- surface reaction IrO(chd)(ads) → IrO(ads) + chd(ads) on Ir(211), chd: 1,3-cyclohexadiene: harmonic transition-state theory on RPBE//rev-vdW-DF2 (remark: an adsorbate's ring lies on the surface, and has nearly left its metal; DFT didn't follow the whole path) log10 of the forward rate coefficient in s⁻¹ at 200 °C 11.9, log10 of the forward rate coefficient in s⁻¹ at 300 °C 12.1, log10 of the forward rate coefficient in s⁻¹ at 400 °C 12.2
- dissociation of adsorbed Rh(CH2CHCH2)(CO)2 into adsorbed Rh(CH2CHCH)(CO)2 and H on CO-precovered Rh(111) (7.9 CO per nm²), 1.01 nm² cell: rev-vdW-DF2 (remark: the barrier may be too high, as the path starts above the reactants' lowest state; the layer rearranges into a higher form than its reference, and a lower one may exist) d(C–H) at the transition state for the bond being cleaved 1.66 Å, abs(ν_imag) at the TS, rigid slab 676 cm⁻¹, net Bader charge on the adsorbate in the activated complex 0.28 e, zero-point energy correction to the forward activation energy -0.17 eV